Q: What does r2SCAN+rVV10//rev-vdW-DF2 give for the reaction SiH4* → SiH3* + H* on Mo(110) precovered with 7.1 F per nm² (1.12 nm² cell) (remark: the same calculation in rev-vdW-DF2 missed its lab check on clean surfaces' barriers; the layer rearranges into a higher form than its reference, and a lower one may exist)?
A: The apparent activation energy relative to the gas-phase reactant is -2.49 eV.

Task: estimate the r2SCAN+rVV10//rev-vdW-DF2 result for the bond-breaking step NH3* → NH2* + H* on oxygen-precovered ruthenium (0001), 11.8 O nm⁻² (slab area 1.02 × 10⁻¹⁴ cm² per cell) (remark: the same calculation in rev-vdW-DF2 missed its lab check on clean surfaces' barriers; any barrier to entering the layer is left out).
Answer: apparent activation energy relative to the gas-phase reactant 0.20 eV